formula, symmetry, method, result
B3 beryllium sulphide, -, G0W0+BSE, ground-state direct-exciton binding energy 0.377 eV; first bright exciton energy E_X 6.608 eV; RI at 589 nm (incl. excitons) 2.460
NbFe4Pd, F-43m, r2SCAN+rVV10, formation energy per atom -0.07 eV/atom